{"formula": "bare wurtzite ZnO(10-10)", "case": "surface Zn atom (bonded to 3 O, and to C of the adsorbate; 0.3 Å above the adsorbate-free surface's top heavy atom) beside the adsorbed product of the step AlMe2(OiPr) → AlMe(OiPr)* + Me*, coverage 0.75 per nm²", "xc": "HSE06 ΔSCF on r²SCAN+rVV10 geometries", "remark": "its lab check passed, but had no case like this; the product may have lower forms", "core-level Zn 2p3/2 binding-energy shift (relative to the substrate's own line) [eV]": -0.16}